Computed values

BaSnV2O8 in C2/m / r²SCAN / incompressibility: 52 GPa
MgPd8Ga2 in C2/m, #12 / r²SCAN / incompressibility: 153 GPa
orthorhombic MgGeN2 in Pna21, #33 / r²SCAN / incompressibility: 162 GPa
La2Au3 in Cmcm, #63 / r²SCAN / incompressibility: 73 GPa
Na3IrO4 in Cmmm / r²SCAN / incompressibility: 87 GPa
K2Mn3V2O8(CO3) in P63/m, #176 / r2SCAN+U / incompressibility: 76 GPa
C6H8CdN10S2 in P21/c / r2SCAN+rVV10 / incompressibility: 19 GPa
Pd9CuSn2 in P4/mmm, #123 / r²SCAN / incompressibility: 169 GPa
CeIr2Ge2 in P4/nmm, #129 / r²SCAN / incompressibility: 159 GPa
Mn2FePt in I-4m2, #119 / r²SCAN / incompressibility: 139 GPa
Sr3Ag2Au9 in Immm, #71 / r²SCAN / incompressibility: 80 GPa
Zr2Se in P4/nmm, #129 / r²SCAN / incompressibility: 91 GPa